Computed values

r²SCAN run on TiB2 (P6/mmm), dissolved Zr, rich limits set by the pure elements or spontaneous vacancies, ignoring other compounds (remark: this method missed its lab check; may not be converged with the cell's size; this route is in doubt) finished: equilibrium activation energy of diffusion by Ti vacancies, from its most stable site (Ti-rich) = 11.53 eV, equilibrium activation energy of diffusion by Ti vacancies, from its most stable site (B-rich) = 8.17 eV
r²SCAN run on TiSi (Pnma, No. 62), solute Y atoms, element-rich limits at μi = μi(pure element) or where a vacancy formation energy reaches zero, other compounds neglected (remark: this method missed its lab check) finished: equilibrium activation energy of diffusion by Ti vacancies, from its most stable site (Ti-rich) = 6.65 eV, equilibrium activation energy of diffusion by Ti vacancies, from its most stable site (Si-rich) = 5.04 eV
RPBE on r2SCAN geometries run on Ti2N (P42/mnm), dissolved Pd, rich limits set by the pure elements or spontaneous vacancies, ignoring other compounds (remark: the same calculation in r2SCAN missed its lab check) finished: equilibrium activation energy of diffusion by Ti vacancies, from its most stable site (Ti-rich) = 5.10 eV, equilibrium activation energy of diffusion by Ti vacancies, from its most stable site (N-rich) = 3.33 eV
optB86b-vdW on r2SCAN geometries run on TiC (Fm-3m, No. 225), solute Cd atoms, element-rich limits at μi = μi(pure element) or where a vacancy formation energy reaches zero, other compounds neglected (remark: the same calculation in r2SCAN missed its lab check; this route is in doubt) finished: equilibrium activation energy of diffusion by Ti vacancies, from its most stable site (Ti-rich) = 9.29 eV, equilibrium activation energy of diffusion by Ti vacancies, from its most stable site (C-rich) = 6.70 eV